DFT results

Al_Sn (site 3 of 4) in monoclinic Sn₄SiGeN₈ in Pm (Al doping level: 12.5%) was studied in DFT-PBE (remark: doubtful: the moment doesn't fit the electron count, so bands are partly filled on this k-mesh), where its total magnetization of the cell equals 0.698 μB and its largest local spin magnetic moment μ_spin equals 0.173 μB.
Within DFT-PBE, Alᵢ× in tetragonal Pb₄Al₂TaNbO₁₂ in I4/mmm (40 atoms per supercell) (remark: doubtful) is found to have a total magnetization of the cell of 0.111 μB and a largest local spin magnetic moment μ_spin of 0.018 μB.